DFT results

With DFT (PBEsol), we obtain for a sheet of MoO3 (under an in-plane biaxial strain of +0.75%) a mean NN distance of 1.763 Å, a z_max − z_min of the atomic positions of 6.222 Å, a min. Mo–1NN distance of 1.673 Å and a longest Mo–neighbour distance in the first coordination sphere of 2.145 Å. Calculations on Hf2TiWSi8 in #21 (under +1.12% shear between [001] and [100]) with DFT (PBE) yield a mean NN distance of 2.572 Å, a min. Ti–1NN distance of 2.626 Å and a longest Ti–neighbour distance in the first coordination sphere of 2.885 Å. Calculations on Ga2AlAsSb2 in #44 (under +4.5% shear between [001] and [100]) with DFT (PBE) yield a mean NN distance of 2.585 Å, a min. As–1NN distance of 2.513 Å and a longest As–neighbour distance in the first coordination sphere of 2.561 Å. With DFT (PBE), we obtain for LaYAl2O6 in R32 (-2.4% uniaxial strain along [0001], other dimensions held) a mean NN distance of 1.992 Å, a min. La–1NN distance of 2.412 Å and a longest La–neighbour distance in the first coordination sphere of 2.412 Å. With DFT (PBEsol), we obtain for Hf2GeSiO8 in #6 (in the unit cell of Hf2SnSiO8) a mean NN distance of 1.935 Å and an average distance from the Ge site to its 6 nearest neighbors of 1.974 Å. Calculations on Al4As3Sb in #160 ((10-10)-plane biaxial strain: +3.6%, cell clamped out of plane) with DFT (PBEsol) yield a mean NN distance of 2.538 Å, a min. Sb–1NN distance of 2.621 Å and a longest Sb–neighbour distance in the first coordination sphere of 2.738 Å. With DFT (PBEsol), we obtain for CdZn3S3Se in R3m (-1.5% uniaxial strain along [0001], other dimensions held) a mean NN distance of 2.361 Å, a min. S–1NN distance of 2.329 Å and a longest S–neighbour distance in the first coordination sphere of 2.492 Å. With DFT (PBEsol), we obtain for valentinite (Sb2O3) ((001)-plane biaxial strain: +4.5%, cell clamped out of plane) a mean NN distance of 2.016 Å, a min. Sb–1NN distance of 2.004 Å and a longest Sb–neighbour distance in the first coordination sphere of 2.063 Å. With DFT (r2SCAN), we obtain for HfTaMoC3 in P3m1 (+1.5% shear strain between [1-100] and [11-20]) a mean NN distance of 2.216 Å, a min. Hf–1NN distance of 2.252 Å and a longest Hf–neighbour distance in the first coordination sphere of 2.308 Å. Calculations on In4LiF5 in #166 (in the unit cell of Na4LiF5) with DFT (PBEsol) yield a mean NN distance of 2.228 Å and an average distance from the In site to its 6 nearest neighbors of 2.359 Å. With DFT (PBEsol), we obtain for a sheet of BiGaS3 a mean NN distance of 2.444 Å, a z_max − z_min of the atomic positions of 4.664 Å, a unit-cell parameter a of 3.588 Å, a lattice constant b of 10.56 Å and an average distance from the Ga site to its 3 nearest neighbors of 2.359 Å. With DFT (PBE), we obtain for a sheet of InSbSeTe2 (in the unit cell of BiSbSeTe2) a mean NN distance of 2.824 Å, a z_max − z_min of the atomic positions of 7.524 Å and an average distance from the In site to its 6 nearest neighbors of 3.105 Å. With rev-vdW-DF2, we obtain for V2SbTe2 in #194 (in the unit cell of Ni2SbTe2) a mean NN distance of 2.635 Å and an average distance from the V site to its 7 nearest neighbors of 2.638 Å. With DFT (PBEsol), we obtain for KNaTe in Pnma (on the lattice of KNaSe) a mean NN distance of 3.048 Å and an average distance from the Te site to its 9 nearest neighbors of 3.189 Å. Calculations on MgS in P63mc (+2.4% biaxial strain in the (0001) plane, other dimensions held) with DFT (LDA) yield a mean NN distance of 2.457 Å, a min. Mg–1NN distance of 2.452 Å and a longest Mg–neighbour distance in the first coordination sphere of 2.470 Å. Calculations on InTaO4 in #65 (in the unit cell of InVO4) with DFT (r2SCAN) yield a mean NN distance of 1.950 Å and an average distance from the Ta site to its 6 nearest neighbors of 1.950 Å.